Q: What does PBE+D3(BJ) give for N substituting for S (site 2 of 6) in TaMo3S6Se2 [Pm] (1 in 12)?
A: The ΔE_sub is 1.5 eV.

Task: estimate the r²SCAN+rVV10 result for a sheet of GeSSe [P3m1] (4 layers) (remark: doubtful: so small a gap may close between the k-points).
Answer: calculated E_gap 0.0 eV

Task: estimate the LDA (VWN) result for Nb at the Hf position in monoclinic hafnia (x_Nb = 25%).
Answer: total spin magnetic moment of the cell 1 μ_B and largest atomic spin magnetic moment 0.519 μ_B

Q: What does DFT-HSE06 give for Sn3SiGeC3(11-20) [R3m, #160] (3.6 Å thick)?
A: The electron affinity is 4.1 eV.

Task: estimate the DFT-PBEsol result for HfZrCN(11-20) [R3m, #160] (4.9 Å thick).
Answer: vacuum work function 3.4 eV

Task: estimate the DFT-PBEsol result for the (010) surface of LaYSc2O6 [Cm] (5.2 Å film).
Answer: calculated E_gap 2.8 eV

Task: estimate the DFT-PBE result for CoIrNi6Ge4Si4 [Pm, #6].
Answer: average bond length from Co to its 10 closest atoms 2.526 Å and average bond length from Ir to its 10 closest atoms 2.599 Å

Task: estimate the DFT-PBE result for ordered Ga0.8Al0.2Sb(1 0 0) [Imm2, #44] (6.6 Å thick).
Answer: electron affinity 4.5 eV

Task: estimate the DFT-PBEsol result for Ru3Ga4 [C2/m, #12] (biaxially strained by -0.5% in the (100) plane).
Answer: lattice parameter along the a axis 11.72 Å, unit-cell parameter b 4.047 Å and unit-cell parameter c 5.072 Å

Q: What does DFT-PBE give for Zr at the Ba position in Ba3C [P63/mcm, #193] (x_Zr = 16.7%)?
A: The unit-cell parameter c is 6.929 Å, the mean dopant–neighbour distance over the 2 closest atoms is 2.083 Å and the relative change in mean atomic volume is -11.18 %.

Task: estimate the revTPSS result for neutral antisite Li on the In sublattice (next to 4 Ag, 3 In and 7 Li) in Li2AgIn2 [R3m, #160] (pure-element reservoirs, 35-atom supercell) (remark: doubtful: it includes the strain energy of another functional's geometry).
Answer: energy of formation -0.2 eV

Q: What does HSEsol give for a freestanding sheet of ordered InSe0.5S0.5 (remark: doubtful)?
A: The valence band maximum below the vacuum level is 6.8 eV.

Q: What does DFT (LDA) give for the (001) surface of galena (PbS) [Fm-3m] (14.8 Å film) (remark: doubtful: it includes the strain energy of another functional's geometry)?
A: The E_surf is 0.3 J/m².

Q: What does MACE-MPA-0 (machine-learned potential) give for Si2GeO6 [C2, #5]?
A: The cell volume per atom is 14 Å^3/atom.

Q: What does DFT-r2SCAN give for HfSiC2 [P3m1, #156]?
A: The lattice parameter along the a axis is 3.303 Å and the unit-cell parameter c is 16.59 Å.

Measurements on NbC (Fm-3m) find a work function of 4.02 eV (298 K).
Q: What does DFT-PBE give for a (1 1 0)-oriented surface of niobium monocarbide (NbC) [F-43m, #216] (6.8 Å thick)?
A: The vacuum work function is 3.9 eV.

Experimentally, GdN (Fm-3m) has a saturation moment per atom of 3.5 μB.
Q: What does DFT (LDA) give for gadolinium mononitride (GdN) [Fm-3m, #225]?
A: The total magnetic moment per atom is 3.5 μB/atom.

Experimentally, bulk ZnO (P63mc) has a band gap of 3.2 eV (300 K).
Task: estimate the DFT-PBEsol result for wurtzite zinc(II) oxide(10-10) [P63mc, #186] (8.5 Å thick).
Answer: calculated lowest direct band-gap energy E_dir 0.982 eV

Q: What does DFT-r2SCAN give for a neutral Nb vacancy in Ta2NbN3 [P-6] (36-atom cell)?
A: The DOS near E_F (about ±0.4 eV) is 0.189 states/eV per atom.

Q: What does rev-vdW-DF2 give for a freestanding sheet of ordered Hf0.6Zr0.4S2 [C2/m, #12] (thickness of 2 layers)?
A: The energy of cleavage is 0.3 J/m².

Q: What does DFT-PBEsol give for Si substituting for In in MgIn2S4 [I41/amd] (1 in 8)?
A: The lattice parameter along the a axis is 7.569 Å, the unit-cell parameter c is 10.61 Å, the mean dopant–neighbour distance over the 6 closest atoms is 2.402 Å and the relative change in mean atomic volume is -2.370 %.

Q: What does PBE0 give for O at the S position (site 1 of 4) in ordered W0.25Mo0.75S2 [P-6m2, #187] (on 1 of 24 sublattice sites)?
A: The calculated max. energy gap near E_F is 1.929 eV and the calculated ε(lowest unoccupied) − ε(highest occupied) is 1.929 eV.

Q: What does DFT-PBEsol give for TaNb2P3(0 1 0) [Cc, #9] (21.1 Å thick)?
A: The avg. NN distance r_NN is 2.487 Å, the slab thickness d between the centres of the outermost atoms is 20.14 Å and the shortest interatomic distance d_min is 2.359 Å.

Task: estimate the DFT-PBEsol result for a (1 0 0)-oriented surface of tellurium (Te) [Cmmm, #65] (11.3 Å thick).
Answer: E_surf 0.3 J/m²